Compound & Space group & Theory & Unscreened plasma frequency [eV] & RMS Fermi velocity [×10⁵ m/s] & Smallest principal plasma frequency [eV] & Largest intraband plasma frequency [eV] & Figure of merit ρλ along the optimal transport axis [×10⁻¹⁶ Ω m²] & Spin polarization of the current [%] \\
\hline
Tl2MnI2Br4 & C2/m & r2SCAN+U+rVV10 & 0.27 & 1.97 & 0.11 & 0.43 & 651 & 39 \\